{"compound": "Au2In", "space_group": "P63/mmc", "method": "rev-vdW-DF2", "electronic DOS in a window of about ±0.2 eV centered on the Fermi energy [states/eV per atom]": 0.279}
{"compound": "Cu2CdSn", "space_group": "P-6m2", "method": "GGA-PBE", "electronic DOS in a window of about ±0.2 eV centered on the Fermi energy [states/eV per atom]": 0.469, "Fermi velocity averaged over the Fermi surface [10⁵ m/s]": 9.458}
{"compound": "CoCuAl", "space_group": "F-43m", "system": "+1.5% biaxial strain in the (111) plane, other dimensions held", "method": "GGA-PBE", "electronic DOS in a window of about ±0.2 eV centered on the Fermi energy [states/eV per atom]": 1.142, "Fermi velocity averaged over the Fermi surface [10⁵ m/s]": 2.430, "spin polarisation near the Fermi level [%]": -50.12, "largest on-site spin moment [Bohr magnetons]": 0.894, "half-trace of the in-plane stress tensor (compression negative) [GPa]": 2.918}
{"compound": "CoNiGeSi", "space_group": "Pmn21", "system": "under uniaxial strain of +1.2% in the [010] direction", "method": "DFT-LDA", "electronic DOS in a window of about ±0.2 eV centered on the Fermi energy [states/eV per atom]": 0.360, "energy difference ΔE with respect to the unstrained lattice [meV per atom]": 0.641, "uniaxial stress σ (positive in tension) [GPa]": 1.227}
{"compound": "Li2BC2", "space_group": "I4/mmm", "method": "GGA-PBE", "electronic DOS in a window of about ±0.2 eV centered on the Fermi energy [states/eV per atom]": 0.286}
{"compound": "SnGeO2Te2", "space_group": "Cmmm", "method": "GGA-PBE", "electronic DOS in a window of about ±0.2 eV centered on the Fermi energy [states/eV per atom]": 0.298}
{"compound": "InAlO3", "space_group": "Pm-3m", "system": "cell parameters taken from YAlO3", "method": "WC", "electronic DOS in a window of about ±0.2 eV centered on the Fermi energy [states/eV per atom]": 0.235}
{"compound": "Fe2PtNi5", "space_group": "Pmmm", "system": "biaxial ε_∥ = -2.4%, (100) plane", "method": "GGA-PBEsol", "electronic DOS in a window of about ±0.2 eV centered on the Fermi energy [states/eV per atom]": 0.816, "spin polarisation near the Fermi level [%]": -58.36, "largest on-site spin moment [Bohr magnetons]": 2.871, "half-trace of the in-plane stress tensor (compression negative) [GPa]": -8.380}